Calculated properties

[r2SCAN+rVV10] ThPaPu2As4 (P2/m): net magnetic moment = 0.00 μB per atom
[r2SCAN+U] NiPtO4 (I41md): net magnetic moment = 0.38 μB per atom
[r2SCAN+rVV10] NiMn₂Te₃ (No. 11): net magnetic moment = 0.00 μB per atom
[DFT-r2SCAN] Ti₂VCoIr₂Al₂ (No. 115): net magnetic moment = 0.50 μB per atom
[DFT-r2SCAN] K₂Cu₄Am₄S₉ (No. 12): net magnetic moment = 1.26 μB per atom
[r2SCAN+U+rVV10] AgNiBr₄ (No. 10): net magnetic moment = 0.50 μB per atom
[DFT-r2SCAN] LaFeGa (No. 12): net magnetic moment = 0.58 μB per atom
[r2SCAN+U] Rb8Ni3O8 (C2/m): net magnetic moment = 0.00 μB per atom